{"compound": "lacunar spinel GaTa4Se8", "method": "r2SCAN", "remark": "doubtful", "mean density of states in a window of roughly ±0.4 eV centred on E_F [states/eV per atom]": 0.383}
{"compound": "Ni3Al5", "space_group": "C2/m", "method": "r2SCAN", "mean density of states in a window of roughly ±0.4 eV centred on E_F [states/eV per atom]": 0.371}
{"compound": "Nb6BC3", "space_group": "C2", "system": "neutral carbon-site vacancy (VC) (next to 1 B), 30-atom cell", "method": "r2SCAN", "mean density of states in a window of roughly ±0.4 eV centred on E_F [states/eV per atom]": 0.380}
{"compound": "TaWMo2Se8", "space_group": "Pmm2", "system": "neutral Se vacancy (next to 2 Mo and 1 Ta), 24-atom cell", "method": "LDA", "mean density of states in a window of roughly ±0.4 eV centred on E_F [states/eV per atom]": 0.226}
{"compound": "TiSnTe2Se2", "system": "sheet", "method": "PBEsol", "remark": "doubtful: the cell's symmetry or starting geometry may have kept it from a lower structure", "mean density of states in a window of roughly ±0.4 eV centred on E_F [states/eV per atom]": 0.384}
{"compound": "Hf2Mo2C3", "space_group": "R3m", "method": "PBEsol", "mean density of states in a window of roughly ±0.4 eV centred on E_F [states/eV per atom]": 0.445}
{"compound": "NbMoTe4", "space_group": "P-6m2", "system": "neutral Te vacancy (next to 3 Nb), 24-atom cell", "method": "optB88-vdW", "mean density of states in a window of roughly ±0.4 eV centred on E_F [states/eV per atom]": 0.302}
{"compound": "Ba2ZrTaO6", "space_group": "Cmmm", "method": "r2SCAN", "mean density of states in a window of roughly ±0.4 eV centred on E_F [states/eV per atom]": 0.192}
{"compound": "Hf8C5", "space_group": "R-3m", "system": "neutral carbon-site vacancy (VC) (site 3 of 3), 26-atom cell", "method": "r2SCAN", "mean density of states in a window of roughly ±0.4 eV centred on E_F [states/eV per atom]": 0.427}
{"compound": "Sc2SeTe2", "space_group": "P-6m2", "method": "PBE", "remark": "doubtful", "mean density of states in a window of roughly ±0.4 eV centred on E_F [states/eV per atom]": 0.120}
{"compound": "LaRu2Al2B", "space_group": "P4/mmm", "system": "neutral antisite ruthenium on the aluminum sublattice (RuAl), 24-atom cell", "method": "PBEsol", "mean density of states in a window of roughly ±0.4 eV centred on E_F [states/eV per atom]": 0.549}
{"compound": "Hf3ZrMo8", "space_group": "R3m", "system": "neutral Hf vacancy (next to 3 Hf, 12 Mo and 1 Zr), 36-atom cell", "method": "PBEsol", "mean density of states in a window of roughly ±0.4 eV centred on E_F [states/eV per atom]": 0.726}
{"compound": "KAg3Se2", "space_group": "C2/m", "method": "PBE+D3", "remark": "doubtful", "mean density of states in a window of roughly ±0.4 eV centred on E_F [states/eV per atom]": 0.049}
{"compound": "MgCo6P4", "space_group": "P-6m2", "method": "r2SCAN", "mean density of states in a window of roughly ±0.4 eV centred on E_F [states/eV per atom]": 0.543}
{"compound": "ZrTi2SnTe8", "space_group": "P2/m", "system": "neutral antisite titanium on the tellurium sublattice (TiTe) (next to 2 Ti and 1 Zr), 24-atom cell", "method": "LDA", "mean density of states in a window of roughly ±0.4 eV centred on E_F [states/eV per atom]": 0.626}
{"compound": "Li2AuAlAs2", "space_group": "R3m", "system": "cadmium substitutional on lithium (CdLi) (10-fold site), 12.5% Cd", "method": "WC", "mean density of states in a window of roughly ±0.4 eV centred on E_F [states/eV per atom]": 0.157}
{"compound": "WHfS2Te2", "space_group": "P-6m2", "system": "bismuth substitutional on tellurium (BiTe), 1 in 8", "method": "PBE", "mean density of states in a window of roughly ±0.4 eV centred on E_F [states/eV per atom]": 0.381}
{"compound": "AlBSb2", "space_group": "P3m1", "system": "Sn substituting for Sb (next to 1 Al and 3 B), 1 in 18", "method": "PBEsol", "mean density of states in a window of roughly ±0.4 eV centred on E_F [states/eV per atom]": 0.118}
{"compound": "NiAuIn2", "space_group": "C2/m", "system": "platinum substitutional on nickel (PtNi) (next to 2 Au, 6 In and 2 Ni), 16.7% Pt", "method": "r2SCAN", "mean density of states in a window of roughly ±0.4 eV centred on E_F [states/eV per atom]": 0.379}
{"compound": "In3GaSe6", "space_group": "R3", "method": "rVV10", "remark": "doubtful", "mean density of states in a window of roughly ±0.4 eV centred on E_F [states/eV per atom]": 0.058}
{"compound": "TiTaAl6", "space_group": "P4/mmm", "system": "W substituting for Ta, 1 in 4", "method": "r2SCAN", "mean density of states in a window of roughly ±0.4 eV centred on E_F [states/eV per atom]": 0.267}
{"compound": "HfZrTiSe6", "space_group": "P3m1", "system": "neutral selenium-site vacancy (VSe) (site 6 of 6), 36-atom cell", "method": "LDA", "remark": "doubtful: the average over energy may be far from the value at the Fermi level itself, and can even change the other way", "mean density of states in a window of roughly ±0.4 eV centred on E_F [states/eV per atom]": 0.335}
{"compound": "PtTe2", "space_group": "P-3m1", "system": "neutral Te-on-Pt antisite, 27-atom cell", "method": "PBE+D3(BJ)", "remark": "doubtful: the average over energy may be far from the value at the Fermi level itself, and can even change the other way", "mean density of states in a window of roughly ±0.4 eV centred on E_F [states/eV per atom]": 0.433}
{"compound": "LaScIr4", "space_group": "F-43m", "method": "PBEsol", "mean density of states in a window of roughly ±0.4 eV centred on E_F [states/eV per atom]": 0.750}